formula  system  method  PKA displacement at t = 9.85 fs [Å]  PKA displacement at t = 13.49 fs [Å]  PKA displacement at t = 19.48 fs [Å]  PKA displacement at t = 29.39 fs [Å]  PKA displacement at t = 41.64 fs [Å]  PKA displacement at t = 62.99 fs [Å]
tungsten(IV) selenide  W primary knock-on atom (PKA), 2H polytype, bonded to 6 Se, 150-atom cell at 0 K, r2SCAN+rVV10 lattice, recoil about 3° off [-1010] and 38° from a bonded neighbour, impact parameter 1.6 Å to the W atom 2.9 Å ahead, single trajectory at 42.8 eV recoil energy  r2SCAN molecular dynamics  0.65  0.87  1.20  1.63  2.00  2.40